When a (112̄0)-oriented SnSi₃ surface (P3m1) (film thickness: 8.1 Å, termination: H) is calculated with HSE03, the EA is 3.07 eV. We ran PBEsol+D3(BJ) on a (110)-oriented Nowotny–Juza LiCdAs surface (8.9 Å thick layer) and found that its EA is 3.77 eV. We ran PBE0 on a freestanding sheet of NiO₈ICl (R3) (1L) (remark: doubtful) and found that its EA is 5.89 eV. We ran DFT (PBE) on the (100) surface of α-cristobalite-like CO2 (P41212) (4.0 Å film) and found that its EA is 2.81 eV. When a sheet of SbI3 is calculated with DFT-LDA, the EA is 3.89 eV. We ran DFT (PBE) on a (112̄0)-oriented ferroelectric LiTaO₃ surface (7.8 Å thick layer) and found that its EA is 3.87 eV. We ran DFT-LDA on the (010) surface of cotunnite (PbCl2) (Pnma) (4.5 Å film) and found that its EA is 4.35 eV. We ran DFT (PBEsol) on the (101) surface of ScAlN2 (I41/amd) (7.7 Å film) and found that its EA is 2.07 eV.